Computed values

I6 Li1 Rb1 Te1 [P312, No. 149] by r2SCAN+rVV10 => heat of formation -0.73 eV per atom